Relaxed structures from a DFT study of Hacac adsorbed on Al/Cu-terminated η2-CuAl(001) (axes b < c < a)

They can include metastable forms and reference structures, such as a clean host or a free molecule. Learned potentials proposed many of the starting structures, and made any amorphous part.

A slab (Al60C5Cu55H8O2), relaxed in rev-vdW-DF2 with the first 80 atoms held:
130
Lattice="11.861 0 0 -5.7262 10.3872 0 0 0 30" pbc="T T F"
Al 3.222 1.439 6
Cu 5.719 1.651 6.026
Al -0.295 3.516 6
Cu 2.202 3.728 6.026
Al 8.048 5.594 6
Cu -1.315 5.806 6.026
Al 4.531 7.671 6
Cu 7.028 7.883 6.026
Al 1.013 9.749 6
Cu 3.511 9.961 6.026
Al 8.217 1.863 6.053
Al 4.699 3.94 6.053
Al 1.182 6.018 6.053
Al -2.335 8.095 6.053
Al 6.008 10.173 6.053
Cu 1.074 1.818 7.314
Cu 9.417 3.895 7.314
Cu 5.9 5.973 7.314
Cu 2.382 8.05 7.314
Cu -1.135 10.128 7.314
Cu 10.333 1.429 7.399
Cu 6.815 3.507 7.399
Cu 3.298 5.584 7.399
Cu -0.219 7.662 7.399
Cu -3.737 9.739 7.399
Al 5.745 1.694 8.638
Al 2.228 3.772 8.638
Al -1.29 5.849 8.638
Al 7.054 7.926 8.638
Al 3.536 10.004 8.638
Al 2.954 0.985 8.86
Al -0.563 3.063 8.86
Al 7.78 5.14 8.86
Al 4.263 7.217 8.86
Al 0.745 9.295 8.86
Al 0.163 0.276 9.083
Al 8.507 2.353 9.083
Al 4.989 4.431 9.083
Al 1.472 6.508 9.083
Al -2.046 8.586 9.083
Cu 7.436 0.541 10.321
Cu 3.919 2.618 10.321
Cu 0.401 4.696 10.321
Cu -3.116 6.773 10.321
Cu 5.227 8.851 10.321
Cu 4.834 0.152 10.406
Cu 1.317 2.229 10.406
Cu -2.201 4.307 10.406
Cu 6.143 6.384 10.406
Cu 2.625 8.462 10.406
Al 9.552 0.107 11.668
Cu 0.189 0.319 11.694
Al 2.686 0.531 11.72
Al 6.035 2.185 11.668
Cu 8.532 2.397 11.694
Al -0.832 2.608 11.72
Al 2.517 4.262 11.668
Cu 5.015 4.474 11.694
Al 7.512 4.686 11.72
Al -1 6.34 11.668
Cu 1.497 6.551 11.694
Al 3.995 6.763 11.72
Al -4.518 8.417 11.668
Cu -2.02 8.629 11.694
Al 0.477 8.841 11.72
Cu 7.404 0.486 12.982
Cu 3.886 2.564 12.982
Cu 0.369 4.641 12.982
Cu -3.148 6.718 12.982
Cu 5.195 8.796 12.982
Cu 4.802 0.097 13.067
Cu 1.284 2.175 13.067
Cu -2.233 4.252 13.067
Cu 6.111 6.33 13.067
Cu 2.593 8.407 13.067
Al 0.214 0.362 14.305
Al 8.557 2.44 14.305
Al 5.04 4.517 14.305
Al 1.523 6.595 14.305
Al -1.995 8.672 14.305
Al 5.786 1.771 14.534
Al 7.098 7.996 14.527
Al 3.575 10.067 14.531
Al 2.281 3.81 14.56
Al -1.292 5.886 14.583
Al 3.005 1.015 14.74
Al -0.55 3.073 14.69
Al 0.777 9.35 14.727
Al 7.779 5.211 14.76
Al 4.29 7.259 14.752
Cu 0.652 5.081 16.031
Cu -0.277 7.535 16.005
Cu 10.241 1.284 16.061
Cu 6.748 3.381 16.075
Cu 3.182 5.465 16.09
Cu -3.825 9.604 16.061
Cu 7.699 0.995 16.183
Cu 4.164 3.083 16.204
Cu -2.824 7.211 16.206
Cu 5.477 9.285 16.186
Al 0.608 1.044 17.08
Al 8.982 3.14 17.102
Cu -0.461 3.225 17.148
Al 5.418 5.152 17.118
Al -1.622 9.303 17.091
Cu 3.042 1.158 17.232
Cu 0.818 9.456 17.215
Al 5.51 1.324 17.305
Cu 7.936 5.318 17.274
Cu 4.315 7.356 17.257
Al 6.826 7.536 17.299
Al 3.257 9.553 17.27
Al 1.75 7.119 17.386
Al 2.046 3.484 17.529
Al -1.319 5.616 17.561
O 1.17 6.416 19.051
H 1.724 5.555 19.195
O 2.003 4.051 19.273
C -0.257 5.984 19.339
H -0.855 8.034 19.708
C 0.84 3.768 19.977
C -0.188 4.653 20.007
H 1.105 1.639 20.079
C -0.853 7.061 20.227
H -1.895 6.807 20.473
H -1.066 4.384 20.6
C 0.88 2.489 20.747
H -0.284 7.174 21.166
H -0.07 2.298 21.263
H 1.693 2.526 21.491

A slab (Al60C5Cu55H8O2), relaxed in rev-vdW-DF2 with the first 80 atoms held:
130
Lattice="11.861 0 0 -5.7262 10.3872 0 0 0 30" pbc="T T F"
Al 3.222 1.439 6
Cu 5.719 1.651 6.026
Al -0.295 3.516 6
Cu 2.202 3.728 6.026
Al 8.048 5.594 6
Cu -1.315 5.806 6.026
Al 4.531 7.671 6
Cu 7.028 7.883 6.026
Al 1.013 9.749 6
Cu 3.511 9.961 6.026
Al 8.217 1.863 6.053
Al 4.699 3.94 6.053
Al 1.182 6.018 6.053
Al -2.335 8.095 6.053
Al 6.008 10.173 6.053
Cu 1.074 1.818 7.314
Cu 9.417 3.895 7.314
Cu 5.9 5.973 7.314
Cu 2.382 8.05 7.314
Cu -1.135 10.128 7.314
Cu 10.333 1.429 7.399
Cu 6.815 3.507 7.399
Cu 3.298 5.584 7.399
Cu -0.219 7.662 7.399
Cu -3.737 9.739 7.399
Al 5.745 1.694 8.638
Al 2.228 3.772 8.638
Al -1.29 5.849 8.638
Al 7.054 7.926 8.638
Al 3.536 10.004 8.638
Al 2.954 0.985 8.86
Al -0.563 3.063 8.86
Al 7.78 5.14 8.86
Al 4.263 7.217 8.86
Al 0.745 9.295 8.86
Al 0.163 0.276 9.083
Al 8.507 2.353 9.083
Al 4.989 4.431 9.083
Al 1.472 6.508 9.083
Al -2.046 8.586 9.083
Cu 7.436 0.541 10.321
Cu 3.919 2.618 10.321
Cu 0.401 4.696 10.321
Cu -3.116 6.773 10.321
Cu 5.227 8.851 10.321
Cu 4.834 0.152 10.406
Cu 1.317 2.229 10.406
Cu -2.201 4.307 10.406
Cu 6.143 6.384 10.406
Cu 2.625 8.462 10.406
Al 9.552 0.107 11.668
Cu 0.189 0.319 11.694
Al 2.686 0.531 11.72
Al 6.035 2.185 11.668
Cu 8.532 2.397 11.694
Al -0.832 2.608 11.72
Al 2.517 4.262 11.668
Cu 5.015 4.474 11.694
Al 7.512 4.686 11.72
Al -1 6.34 11.668
Cu 1.497 6.551 11.694
Al 3.995 6.763 11.72
Al -4.518 8.417 11.668
Cu -2.02 8.629 11.694
Al 0.477 8.841 11.72
Cu 7.404 0.486 12.982
Cu 3.886 2.564 12.982
Cu 0.369 4.641 12.982
Cu -3.148 6.718 12.982
Cu 5.195 8.796 12.982
Cu 4.802 0.097 13.067
Cu 1.284 2.175 13.067
Cu -2.233 4.252 13.067
Cu 6.111 6.33 13.067
Cu 2.593 8.407 13.067
Al 0.214 0.362 14.305
Al 8.557 2.44 14.305
Al 5.04 4.517 14.305
Al 1.523 6.595 14.305
Al -1.995 8.672 14.305
Al 5.766 1.778 14.531
Al 2.265 3.845 14.528
Al -1.25 5.915 14.534
Al 7.097 7.993 14.517
Al 3.606 10.062 14.518
Al 2.964 1.042 14.74
Al -0.544 3.106 14.734
Al 7.803 5.18 14.752
Al 4.308 7.267 14.757
Al 0.777 9.337 14.796
Cu 7.666 0.934 16.029
Cu -3.824 9.593 16.049
Cu 10.214 1.307 16.077
Cu 6.772 3.333 16.105
Cu 3.221 5.452 16.062
Cu -0.303 7.518 16.074
Cu 4.194 3.057 16.188
Cu 0.665 5.139 16.18
Cu -2.86 7.197 16.179
Cu 5.481 9.299 16.187
Al 0.595 1.005 17.059
Al 5.414 5.142 17.112
Al 1.91 7.254 17.105
Al -1.619 9.324 17.076
Cu 3.059 1.136 17.234
Cu -0.467 3.209 17.215
Al 2.012 3.383 17.302
Cu 7.869 5.262 17.252
Al -1.555 5.392 17.273
Cu 4.346 7.401 17.266
Al 6.821 7.528 17.293
Cu 0.826 9.451 17.346
Al 5.537 1.338 17.403
Al 3.325 9.705 17.389
Al 8.879 2.932 17.464
O 6.193 1.316 19.188
O 8.57 2.236 19.155
C 1.012 10.281 19.247
H 7.012 1.919 19.261
H -0.764 1.54 19.532
C 9.013 1.038 19.601
C 2.455 10.323 19.596
H -0.881 9.563 20.023
H 2.83 9.425 20.097
C 10.382 1.026 20.198
C 0.186 9.557 20.294
H 10.735 0.006 20.401
H 0.51 8.508 20.364
H 10.367 1.596 21.141
H 0.292 10.029 21.288

A slab (Al60C5Cu55H8O2), relaxed in rev-vdW-DF2 with the first 80 atoms held:
130
Lattice="11.861 0 0 -5.7262 10.3872 0 0 0 30" pbc="T T F"
Al 3.222 1.439 6
Cu 5.719 1.651 6.026
Al -0.295 3.516 6
Cu 2.202 3.728 6.026
Al 8.048 5.594 6
Cu -1.315 5.806 6.026
Al 4.531 7.671 6
Cu 7.028 7.883 6.026
Al 1.013 9.749 6
Cu 3.511 9.961 6.026
Al 8.217 1.863 6.053
Al 4.699 3.94 6.053
Al 1.182 6.018 6.053
Al -2.335 8.095 6.053
Al 6.008 10.173 6.053
Cu 1.074 1.818 7.314
Cu 9.417 3.895 7.314
Cu 5.9 5.973 7.314
Cu 2.382 8.05 7.314
Cu -1.135 10.128 7.314
Cu 10.333 1.429 7.399
Cu 6.815 3.507 7.399
Cu 3.298 5.584 7.399
Cu -0.219 7.662 7.399
Cu -3.737 9.739 7.399
Al 5.745 1.694 8.638
Al 2.228 3.772 8.638
Al -1.29 5.849 8.638
Al 7.054 7.926 8.638
Al 3.536 10.004 8.638
Al 2.954 0.985 8.86
Al -0.563 3.063 8.86
Al 7.78 5.14 8.86
Al 4.263 7.217 8.86
Al 0.745 9.295 8.86
Al 0.163 0.276 9.083
Al 8.507 2.353 9.083
Al 4.989 4.431 9.083
Al 1.472 6.508 9.083
Al -2.046 8.586 9.083
Cu 7.436 0.541 10.321
Cu 3.919 2.618 10.321
Cu 0.401 4.696 10.321
Cu -3.116 6.773 10.321
Cu 5.227 8.851 10.321
Cu 4.834 0.152 10.406
Cu 1.317 2.229 10.406
Cu -2.201 4.307 10.406
Cu 6.143 6.384 10.406
Cu 2.625 8.462 10.406
Al 9.552 0.107 11.668
Cu 0.189 0.319 11.694
Al 2.686 0.531 11.72
Al 6.035 2.185 11.668
Cu 8.532 2.397 11.694
Al -0.832 2.608 11.72
Al 2.517 4.262 11.668
Cu 5.015 4.474 11.694
Al 7.512 4.686 11.72
Al -1 6.34 11.668
Cu 1.497 6.551 11.694
Al 3.995 6.763 11.72
Al -4.518 8.417 11.668
Cu -2.02 8.629 11.694
Al 0.477 8.841 11.72
Cu 7.404 0.486 12.982
Cu 3.886 2.564 12.982
Cu 0.369 4.641 12.982
Cu -3.148 6.718 12.982
Cu 5.195 8.796 12.982
Cu 4.802 0.097 13.067
Cu 1.284 2.175 13.067
Cu -2.233 4.252 13.067
Cu 6.111 6.33 13.067
Cu 2.593 8.407 13.067
Al 0.214 0.362 14.305
Al 8.557 2.44 14.305
Al 5.04 4.517 14.305
Al 1.523 6.595 14.305
Al -1.995 8.672 14.305
Al 5.804 1.754 14.532
Al 2.264 3.832 14.531
Al -1.235 5.93 14.538
Al 7.081 7.957 14.545
Al 3.526 10.055 14.583
Al 2.988 1.032 14.69
Al -0.544 3.103 14.745
Al 7.833 5.158 14.741
Al 4.257 7.231 14.675
Al 0.746 9.357 14.799
Cu -3.808 9.624 15.94
Cu 5.461 9.251 16.024
Cu 10.28 1.262 16.091
Cu 6.739 3.36 16.07
Cu 3.213 5.432 16.057
Cu -2.895 7.203 16.117
Cu 4.197 3.056 16.162
Cu 0.661 5.142 16.183
Cu -0.347 7.552 16.154
Cu 7.731 0.934 16.285
Cu 3.04 1.128 17.149
Al 8.938 3.074 17.091
Al 5.441 5.182 17.115
Al 1.939 7.277 17.094
Cu 4.384 7.356 17.125
Cu -0.46 3.187 17.235
Cu 7.867 5.32 17.241
Al 0.569 0.831 17.317
Al 5.469 1.22 17.27
Al 1.978 3.322 17.261
Al -1.528 5.469 17.302
Cu 0.813 9.425 17.345
Al -1.862 9.169 17.44
Al 6.867 7.712 17.46
Al 3.473 9.655 17.603
O -2.97 8.886 19.124
C -4.491 8.729 19.193
O 4.382 9.781 19.198
C -5.086 10.121 19.376
C 11.158 0.096 19.569
H 10.035 1.919 19.764
H 1.327 0.431 19.881
H -2.643 9.291 19.956
C 10.835 1.377 20.291
H 7.584 6.891 20.339
H -0.156 2.036 20.409
C 7.108 7.879 20.431
H 6.022 7.732 20.541
H 10.449 1.112 21.29
H -4.386 8.369 21.355

A slab (Al60C5Cu55H8O2), relaxed in rev-vdW-DF2 with the first 80 atoms held:
130
Lattice="11.861 0 0 -5.7262 10.3872 0 0 0 30" pbc="T T F"
Al 3.222 1.439 6
Cu 5.719 1.651 6.026
Al -0.295 3.516 6
Cu 2.202 3.728 6.026
Al 8.048 5.594 6
Cu -1.315 5.806 6.026
Al 4.531 7.671 6
Cu 7.028 7.883 6.026
Al 1.013 9.749 6
Cu 3.511 9.961 6.026
Al 8.217 1.863 6.053
Al 4.699 3.94 6.053
Al 1.182 6.018 6.053
Al -2.335 8.095 6.053
Al 6.008 10.173 6.053
Cu 1.074 1.818 7.314
Cu 9.417 3.895 7.314
Cu 5.9 5.973 7.314
Cu 2.382 8.05 7.314
Cu -1.135 10.128 7.314
Cu 10.333 1.429 7.399
Cu 6.815 3.507 7.399
Cu 3.298 5.584 7.399
Cu -0.219 7.662 7.399
Cu -3.737 9.739 7.399
Al 5.745 1.694 8.638
Al 2.228 3.772 8.638
Al -1.29 5.849 8.638
Al 7.054 7.926 8.638
Al 3.536 10.004 8.638
Al 2.954 0.985 8.86
Al -0.563 3.063 8.86
Al 7.78 5.14 8.86
Al 4.263 7.217 8.86
Al 0.745 9.295 8.86
Al 0.163 0.276 9.083
Al 8.507 2.353 9.083
Al 4.989 4.431 9.083
Al 1.472 6.508 9.083
Al -2.046 8.586 9.083
Cu 7.436 0.541 10.321
Cu 3.919 2.618 10.321
Cu 0.401 4.696 10.321
Cu -3.116 6.773 10.321
Cu 5.227 8.851 10.321
Cu 4.834 0.152 10.406
Cu 1.317 2.229 10.406
Cu -2.201 4.307 10.406
Cu 6.143 6.384 10.406
Cu 2.625 8.462 10.406
Al 9.552 0.107 11.668
Cu 0.189 0.319 11.694
Al 2.686 0.531 11.72
Al 6.035 2.185 11.668
Cu 8.532 2.397 11.694
Al -0.832 2.608 11.72
Al 2.517 4.262 11.668
Cu 5.015 4.474 11.694
Al 7.512 4.686 11.72
Al -1 6.34 11.668
Cu 1.497 6.551 11.694
Al 3.995 6.763 11.72
Al -4.518 8.417 11.668
Cu -2.02 8.629 11.694
Al 0.477 8.841 11.72
Cu 7.404 0.486 12.982
Cu 3.886 2.564 12.982
Cu 0.369 4.641 12.982
Cu -3.148 6.718 12.982
Cu 5.195 8.796 12.982
Cu 4.802 0.097 13.067
Cu 1.284 2.175 13.067
Cu -2.233 4.252 13.067
Cu 6.111 6.33 13.067
Cu 2.593 8.407 13.067
Al 0.214 0.362 14.305
Al 8.557 2.44 14.305
Al 5.04 4.517 14.305
Al 1.523 6.595 14.305
Al -1.995 8.672 14.305
Al 2.281 3.838 14.525
Al -1.252 5.912 14.523
Al 7.093 7.999 14.541
Al 5.748 1.745 14.569
Al 3.587 10.048 14.564
Al 7.811 5.175 14.715
Al 4.311 7.247 14.739
Al 0.751 9.306 14.667
Al 2.969 1.061 14.775
Al -0.537 3.105 14.757
Cu 7.685 0.938 16.04
Cu 6.763 3.366 16.026
Cu 10.203 1.32 16.101
Cu 3.21 5.444 16.063
Cu -0.311 7.509 16.051
Cu -3.805 9.62 16.077
Cu 0.653 5.126 16.174
Cu -2.849 7.238 16.176
Cu 5.463 9.322 16.207
Cu 4.236 3.049 16.26
Al 0.585 0.999 17.114
Al 5.421 5.158 17.075
Al 1.905 7.261 17.102
Al -1.58 9.35 17.115
Cu 0.829 9.445 17.1
Cu 7.858 5.322 17.172
Al -1.575 5.378 17.244
Cu 4.347 7.391 17.225
Cu 3.114 1.156 17.297
Cu -0.508 3.198 17.265
Al 1.997 3.379 17.294
Al 6.818 7.57 17.308
Al 8.772 2.932 17.509
Al 3.315 9.704 17.518
Al 5.725 1.411 17.56
O 6.786 1.534 19.232
O 3.14 10.187 19.225
H 7.259 0.651 19.262
C 7.952 2.533 19.384
H 6.488 4.136 19.525
C 9.505 0.66 20.064
C 7.333 3.718 20.096
H 5.681 10.069 20.123
C 9.052 1.928 20.185
H 8.078 4.52 20.212
C 10.649 0.073 20.825
H 9.553 2.593 20.892
H 6.965 3.428 21.096
H 4.585 9.605 21.432
H 11.122 0.815 21.48
